Formula	Symmetry	System	Theory	Result	experimental value
Fr2NaBiBr6	Fm-3m, cubic	-	HSEsol	calculated bandgap 3.81 eV	-
BiOS	P$\bar{1}$	-	PET-MAD, harmonic, on a structure that the potential relaxed and DFT didn't	lowest Γ-point optical phonon frequency from a machine-learned potential (negative if imaginary) 12 1/cm; highest Γ-point phonon frequency without LO-TO splitting (machine-learning potential) 1146 1/cm; lowest vibrational wavenumber among modes that double the unit cell (machine-learned force field, negative when imaginary) 6 1/cm; maximum phonon frequency (machine-learning potential) 1148 1/cm	-
Pd$_{3}$Te	I$\bar{4}$	-	r2SCAN+DMFT at 600 K with a fixed double counting, paramagnetic	paramagnetic DMFT band gap 0.0 eV; DFT+DMFT mass enhancement factor 1.04; DMFT Sommerfeld coefficient C$_{el}$/T per formula unit 3.4 mJ/(mol K²); max. local √⟨m_z²⟩ (DMFT) 0.65 Bohr magnetons; maximum persistent local moment μ$_{loc}$ (one Cartesian component, paramagnetic DMFT) 0.02 Bohr magnetons	Pd3Te (phase not stated): band gap = 0 eV (a metal, no gap)
ZnZrO3	R-3	-	DFT-r2SCAN	theoretical density 5.83 g/cm^3; energy relative to the most stable decomposition products 126 meV/atom; E$_{coh}$ 5.91 eV per atom	-
ZnAl$_{2}$SiO$_{6}$	P2/c	-	DFT-r2SCAN	calculated bandgap 4.18 eV	-
Ba$_{2}$Y$_{2}$S$_{5}$	P2$_{1}$/m	-	DFT-r2SCAN	average volume per atom 27.7 Å³/atom	-
Y$_{2}$CoSnO$_{6}$	P2$_{1}$/m	-	r2SCAN+U+rVV10	maximum local moment m$_{max}$ 2.60 Bohr magnetons; saturation magnetization 0.00 T; energy advantage of parallel spin alignment over the best alternative arrangement -12 meV per magnetic atom	-
SnMo$_{3}$SiN$_{5}$	P$\bar{3}$	no spin	r2SCAN+rVV10	calculated bandgap 0.00 eV	-